Formula; Symmetry; Case; Method; Remark; Result
BiMnVO5; P-1, triclinic; temperature: 300, mass of: Bi, mass: 55.0; Boltzmann equation in r2SCAN+U, with Bi's mass set to 55; without scattering by spins; "lattice thermal conductivity along b at 300 K by the Boltzmann equation in r2SCAN+U, with one element's mass changed 3.42 W/(m K); lattice thermal conductivity along c at 300 K by the Boltzmann equation in r2SCAN+U, with one element's mass changed 3.89 W/(m K)"
Zn2PBr; I-42d, tetragonal; -; strained cells' levels (r2SCAN, without spin-orbit coupling); -; holes' deformation potential 2.2 eV